Simulation summary

Within HSE06 hybrid DFT, La-substituted Hf site in an a-HfO2 layer stack contacted by TiN(001) electrodes (2.5 Å from the electrode's outer plane at interface 1, at a site bonded to 1 N + 5 O, 8.6×10¹³ per cm²) (remark: one site in one model; includes a wider rearrangement of the stack; far spins add noise; a hybrid's energy for a metal is a doubtful reference; not checked against measurements) is found to have a ΔE_f at the electrode Fermi energy (reference states: dhcp-La, hcp-Hf) of -0.37 eV.
Within HSE06 hybrid DFT, Ge_Al in the Mo(110)/a-Al2O3/Mo(110) stack with 6.2 excess O per nm² (2.4 Å from the electrode's outer plane at interface 1, at a site bonded to 5 O, 8.9×10¹³ per cm²) (remark: one site in one model; includes a wider rearrangement of the stack; a hybrid's energy for a metal is a doubtful reference; not checked against measurements) is found to have a formation energy at the electrode's Fermi level (against Ge and fcc Al) of 3.62 eV.
Within DFT (PBEsol), Ti substituting for Al in amorphous Al2O3 sandwiched between Ru(0001) electrodes (2.3 Å from the electrode's outer plane at interface 1, at a site bonded to 3 O + 2 Ru, 10.5×10¹³ per cm²) (remark: one site in one model; not checked against measurements) is found to have a formation energy at the electrode's Fermi level (against hcp Ti and fcc Al) of 0.11 eV.
Within r2SCAN meta-GGA, interstitial O in a Mo(110)/m-HfO2(010)/Mo(110) stack (6.2 Å from the electrode's outer plane at interface 1, in the monoclinic HfO2, 9.4×10¹³ per cm²) (remark: one site in one model; the defect moves or rebonds away from this site; only one void was searched; not checked against measurements) is found to have a ΔE_f at the gate-electrode Fermi level, O2 molecules as reference of -4.30 eV.